Computed values

| compound | symmetry | case | functional | remark | result |
|---|---|---|---|---|---|
| Ca<sub>3</sub>MgIn<sub>4</sub>(110) surface | P4/mmm | d<sub>slab</sub> = 10.5 Å | DFT-PBEsol | doubtful: the cells may differ in a second way, such as a distortion that only some of them made, so their differences needn't come from the stated change | specific surface energy 0.64 J m⁻² |
| Hf4Ti3CN6 | R3m | Mo substituting for Hf (site 4 of 4), 25% Mo | BLYP | - | electronic density of states near the Fermi level (within about 0.4 eV) 0.434 states/eV per atom |
| NbWMoCu | F-43m | substitutional iron on the copper site (FeCu), 1 out of 8 | DFT (r2SCAN) | doubtful: the moment doesn't fit the electron count, so bands are partly filled on this k-mesh | computed E<sub>LUMO</sub> − E<sub>HOMO</sub> 0.000 eV |
| ordered GaP<sub>0.625</sub>Sb<sub>0.375</sub> | R3 | neutral antimony antisite on the gallium site (SbGa) (next to 4 P), 32-atom cell, chemical potentials of the pure elements | DFT (r2SCAN) | - | formation energy E<sub>f</sub> 0.93 eV |
| Nb5Ir4Zn | P4/mmm | Ta substituting for Nb (site 2 of 3), 1 in 20 | DFT (r2SCAN) | - | substitution energy E<sub>sub</sub> -0.08 eV |
| LiCaSn(11-20) surface | P-6m2 | d<sub>slab</sub> = 4.9 Å | DFT (r2SCAN) | - | mean nearest-neighbor separation 2.937 Å; slab thickness between the outermost nuclei 3.293 Å; minimum interatomic distance 2.743 Å |
| BaTiF<sub>6</sub>(11-20) surface | R-3m | d<sub>slab</sub> = 11.1 Å | PET-MAD-S 1.6 (machine-learned potential) | - | specific surface energy 0.29 J m⁻² |
| Sn<sub>2</sub>PtS<sub>5</sub>Se | - | neutral tin monovacancy (VSn) (next to 6 S) in a sheet, simulation box of 27 atoms | HSE12 | doubtful | E<sub>vac</sub> − E<sub>CBM</sub> 4.19 eV |
| Sc<sub>4</sub>SnC<sub>2</sub>Se(11-20) surface | P-6m2 | d<sub>slab</sub> = 8.5 Å | mTASK | - | VBM depth below vacuum 3.12 eV |
| AgZnPO<sub>4</sub> | I-4 | - | DFT-PBEsol | - | ΔE<sub>f</sub> -1.64 eV per atom |
| Ba2Cd | I4/mmm | In substituting for Cd, 1 in 9 | PET-OMat-S (machine-learned potential) | - | substitution energy E<sub>sub</sub> -0.27 eV |
| SrRhAs | P6<sub>3</sub>/mmc | substitutional barium on the strontium site (BaSr), 1 out of 8 | AM05 | - | electronic density of states near the Fermi level (within about 0.4 eV) 0.783 states/eV per atom |
| ScZrAl(100) surface | I4mm | d<sub>slab</sub> = 11.0 Å | hybrid DFT (HSE06) | - | work function φ 3.46 eV |
| Sc3GeN2 | P63/mmc | O substituting for N, 1 in 12 | r2SCAN+D3(BJ)-ATM | - | electronic density of states near the Fermi level (within about 0.4 eV) 0.219 states/eV per atom |
| IrAl<sub>6</sub>Si<sub>2</sub>(10-10) surface | P-62m | d<sub>slab</sub> = 17.3 Å | hybrid DFT (HSE06) | doubtful | work function φ 3.72 eV |
| Au<sub>5</sub>Sn | R32 | substitutional iron on the tin site (FeSn), 1 out of 4 | DFT-PBEsol | doubtful | substitution energy E<sub>sub</sub> 1.20 eV |
| thortveitite-type In<sub>2</sub>Si<sub>2</sub>O<sub>7</sub> | - | substitutional selenium on the silicon site (SeSi), 1 out of 6 | DFT (r2SCAN) | - | cell parameter a 6.733 Å; b lattice parameter 8.618 Å; lattice constant c 4.729 Å; average nearest-neighbor distance at the 4-coordinate dopant site 1.848 Å; ΔV<sub>atom</sub>/V<sub>atom</sub> 0.799 % |
| SrMgZn | - | (001)-oriented film, thickness: approx. 8 Å, indexing: ordered cell, substitution: Ca for outermost Sr | DFT-PBEsol | - | electronic density of states near the Fermi level (within about 0.2 eV) 0.706 states/eV per atom |
| Zr<sub>2</sub>S<sub>3</sub> | R-3 | substitutional hafnium on the zirconium site (HfZr) (site 2 of 3), 1 out of 16 | DFT (r2SCAN) | - | cell parameter a 6.270 Å; lattice constant c 18.56 Å; average nearest-neighbor distance at the 6-coordinate dopant site 2.557 Å; ΔV<sub>atom</sub>/V<sub>atom</sub> -0.207 % |
| Cd2Zn3HgS5Te | P1 | - | PET-OMat-S (machine-learned potential) | - | atomic volume 24.5 Å³ per atom |
| Cs<sub>3</sub>KAg<sub>2</sub>As<sub>2</sub> | Pm | - | DFT-PBEsol | - | B<sub>0</sub> 19 GPa |
| Cd4Hg2Se5Te | Cm | neutral Cd vacancy (site 4 of 4), 36-atom cell, from the pure elements | hybrid DFT (HSE06) | doubtful: it includes the strain energy of another functional's geometry | formation energy E<sub>f</sub> 3.83 eV |
| ZrNbSi(010) surface | Pnma | d<sub>slab</sub> = 5.4 Å | DFT-PBEsol | - | electronic density of states near the Fermi level (within about 0.2 eV) 0.967 states/eV per atom |
| CaC2-type BaO<sub>2</sub> | - | substitutional boron on the oxygen site (BO), 1 out of 16 | hybrid DFT (HSE06) | doubtful: it includes the strain energy of another functional's geometry | substitution energy E<sub>sub</sub> 2.93 eV |